Calculated properties

## RhAl in Pm-3m, randomly placed Ti atoms on Al sites, 6.1 per 100 lattice sites, or 12% of the Al sites
DFT (PBEsol) results
shortest distance from Ti to the nearest Ti: 3.03 Å
shortest distance from Ti to the nearest Al: 2.94 Å
shortest distance from Ti to the nearest Rh: 2.56 Å
shortest distance from Al to the nearest Al: 2.95 Å
shortest distance from Al to the nearest Rh: 2.56 Å
shortest distance from Rh to the nearest Rh: 2.94 Å